Computed values

| Compound | Case | Method | Remark | Result |
|---|---|---|---|---|
| Mo(110)/w-Al0.67Sc0.33N(0001)/Mo(110) capacitor in short circuit | 8 cation planes thick, ordered alloy with zigzag chains of the rarer cation, bcc Mo strained to fit the film, abrupt single-domain model, with Al in place of the metal of the electrode's first plane at its top interface | PBEsol on r2SCAN+rVV10 geometries | not checked against measurements; an electrode reconstructed | change in mean electron barrier of both interfaces on polarization reversal (Pup − P_down) 0.09 eV; excess energy of the P↑ state over the P↓ state -0.04 J/m2 |
| Pt(111)/w-Al0.67Sc0.33N(0001)/Pt(111) capacitor in short circuit | 8 cation planes thick, ordered alloy with zigzag chains of the rarer cation, fcc Pt strained to fit the film, single domain, with 1/3 O added for each outermost cation at its top interface | RPBE on r2SCAN+rVV10 geometries | not checked against measurements; an interface reacted | change in mean electron barrier of both interfaces on polarization reversal (Pup − P_down) -0.55 eV; excess energy of the P↑ state over the P↓ state 0.19 J/m2 |
| TiN/AlN/TiN stack in short circuit ((0001)-oriented wurtzite film, Ti-terminated (111) electrodes) | 8 cation planes thick, rock-salt TiN strained to fit the film, abrupt single-domain model, with 1 N added for each outermost cation at its top interface | PBEsol on r2SCAN+rVV10 geometries | not checked against measurements; an electrode reconstructed | change in mean electron barrier of both interfaces on polarization reversal (Pup − P_down) -0.50 eV; excess energy of the P↑ state over the P↓ state -4.40 J/m2 |
| ferroelectric Pca2_1 Hf0.5Zr0.5O2(001) film sandwiched between W(110) electrodes under short-circuit conditions | 8 cation planes thick, ordered alloy, bcc W strained to fit the film, abrupt single-domain model, polarization counted from cubic fluorite, with 1/2 O added and 1/2 H added for each outermost cation at its top interface | LDA on r2SCAN+rVV10 geometries | not checked against measurements | change in mean electron barrier of both interfaces on polarization reversal (Pup − P_down) -0.17 eV |
| shorted capacitor of wurtzite Al0.67Sc0.33N (0001) on Al(111) and under Ru(0001) | 8 cation planes thick, ordered alloy with zigzag chains of the rarer cation, fcc Al and hcp Ru strained to fit the film, abrupt single-domain model | PBEsol on r2SCAN+rVV10 geometries | not checked against measurements; an electrode reconstructed | change in mean electron barrier of both interfaces on polarization reversal (Pup − P_down) 0.30 eV; excess energy of the P↑ state over the P↓ state -0.77 J/m2 |
| a shorted capacitor of polar (Pca21) Hf0.5Zr0.5O2 (001) between Ti-ended TiN(111) electrodes | 8 cation planes thick, ordered alloy, rock-salt TiN strained to fit the film, abrupt single-domain model, polarization counted from cubic fluorite, with Ta in place of all the outermost cations and 1/2 O added for each outermost cation at its top interface | LDA on r2SCAN+rVV10 geometries | not checked against measurements | change in mean electron barrier of both interfaces on polarization reversal (Pup − P_down) 0.15 eV; excess energy of the P↑ state over the P↓ state -0.35 J/m2 |
| a shorted capacitor of polar (Pca21) HfO2 (001) between Ti-ended TiN(111) electrodes | 8 cation planes thick, rock-salt TiN strained to fit the film, abrupt single-domain model, polarization counted from cubic fluorite, with 1/2 O added for each outermost cation at its top interface | TASK on r2SCAN+rVV10 geometries | not checked against measurements | change in mean electron barrier of both interfaces on polarization reversal (Pup − P_down) -0.23 eV |
| a shorted capacitor of polar (Pca21) ZrO2 (001) between W(110) electrodes | 8 cation planes thick, bcc W strained to fit the film, abrupt single-domain model, polarization counted from cubic fluorite, with 1 O removed for each outermost cation at its top interface | LDA on r2SCAN+rVV10 geometries | not checked against measurements | change in mean electron barrier of both interfaces on polarization reversal (Pup − P_down) -0.55 eV; excess energy of the P↑ state over the P↓ state 0.32 J/m2 |